SevenNet-0 (machine-learned potential) run on YCu2O4 (space group I41/a), -1.5% biaxial strain in the (001) plane finished: elastic strain energy = 3.931 meV/atom, mean in-plane stress (negative in compression) = -3.851 GPa
GGA-PBEsol run on Co6Cu3AlIn2 (space group No. 12) finished: avg. NN distance at the Co site (12 neighbors) = 2.598 Å
GGA-PBEsol run on Rb2LiInH6 (space group No. 225) finished: electron effective mass m* = 0.40 m_0
r²SCAN run on molybdenum mononitride (space group No. 62) finished: cell length a = 5.633 Å, b-axis lattice constant = 2.855 Å, c-axis length = 5.021 Å, crystallographic density D_x = 9.043 g/cm^3, average nearest-neighbor distance = 2.152 Å, min. Mo–1NN distance = 2.152 Å; vs experimental value: MoN (hexagonal): density 9.18 g/cm³ (theoretical (full) density)